| compound | symmetry | system | observed | functional | remark | result |
|---|---|---|---|---|---|---|
| CsKPdGe2 | P-6m2 | (10-10) plane strained biaxially by +1% | - | DFT (PBEsol) | - | volume 42 Å³/atom |
| Ta2VC3 | P4/mmm | - | - | PET-OMat-S (machine-learned potential) | - | volume 11 Å³/atom |
| Mg2LaYSc2Pt4 | C222 | - | - | r2SCAN+SOC | - | volume 21 Å³/atom |
| MoVCu2Ge4 | P4mm | - | - | DFT (PBEsol) | - | volume 14 Å³/atom |
| Hf2VCN2 | Imm2 | - | - | WC | not the ground state; doubtful | density of states within about 0.2 eV of the Fermi level 0.482 states/eV per atom |
| Ti3W | Immm | - | - | HSEsol+SOC | - | calculated band gap 0.0 eV |
| AgAuCdGeTe4 | I-4 | - | - | r2SCAN+D3(BJ) | doubtful: it includes the strain energy of another functional's geometry | energy of formation -0.2 eV/atom |
| MgInZr8Cu2 | I4/mmm | - | - | HSE06 hybrid DFT | - | volume 21 Å³/atom |
| CaZrO3 | R3c | - | CaZrO3 (Pnma): formation enthalpy -1766.9 kJ/mol (298 K) | DFT-LDA | - | energy of formation -3.7 eV/atom |
| Hf3TiIr4 | Imm2 | - | - | PET-OMat-S (machine-learned potential) | - | bulk modulus 192 GPa |
| VMo5 | Cmmm | - | - | OFR2 | - | density of states within about 0.2 eV of the Fermi level 0.530 states/eV per atom |
| HfIrCo4 | F-43m | - | - | SevenNet-l3i5 (machine-learned potential) | - | lowest optical phonon at the zone centre (negative if imaginary) 74.31 cm⁻¹ |